DFT results

Formula; System; Method; Remark; Result
an N vacancy with added OH near the interface of Si3N4 on the polar faces of GaN; 1.4 Å into the GaN from interface 1, the Ga face, (0001), of GaN against Si3N4; r2SCAN; "one site in one model; the passivant doesn't stay bonded at the defect; this method missed its lab check"; "N-H bond length (charge state +2) 1.015 Å; harmonic N-H stretch wavenumber (charge state +2) 3491 cm-1; anharmonic N-H stretch wavenumber (charge state +2) 3338 cm-1; harmonic N-D stretch wavenumber (charge state +2) 2551 cm-1; anharmonic N-D stretch wavenumber (charge state +2) 2468 cm-1"
a Ge dangling bond (backed by two Si and one Ge) with added NH2 near the interface of SiO2 on relaxed Si0.25Ge0.75(001); 1.4 Å into the Si0.25Ge0.75 from interface 1; r2SCAN; "one site in one model; the passivant also bonds to other atoms; its depth differs with its charge; this method missed its lab check"; "N-H bond length (charge state 0) 1.018 Å; harmonic N-H stretch wavenumber (charge state 0) 3420 cm-1; anharmonic N-H stretch wavenumber (charge state 0) 3230 cm-1; harmonic N-D stretch wavenumber (charge state 0) 2499 cm-1; anharmonic N-D stretch wavenumber (charge state 0) 2398 cm-1"